NaIn3P2Se2 [P-4m2]; DFT (PBEsol); ΘD (elastic) 172.9 K
WF3 [C2/m], +0.8% biaxial strain in the (001) plane; r2SCAN meta-GGA; theoretical energy gap 0.67 eV